Computed values

OH-terminated m-ZrO2(-111) (4.5 bridging OH nm⁻²), surface Zr atom (bonded to 6 O, and to O of the adsorbate; 1.6 Å below the adsorbate-free surface's top heavy atom) beside intact adsorbed W(CO)6, coverage 0.75 per nm²; PBEsol ΔSCF on r2SCAN+rVV10 geometries (remark: its lab check passed, but had no case like this; less sure for a transition metal in a compound); Zr 3d5/2 binding energy shift relative to the substrate peak: -0.18 eV